Calculated properties

1. cyclo[CH(O)CH₂CH₂CHCHCH]* + * → cyclo[CCHCH(O)CH₂CH₂CH]* + H* over Ru(0001): r2SCAN+rVV10//rev-vdW-DF2 (remark: not checked against measurements) ΔrE for separately adsorbed species 0.04 eV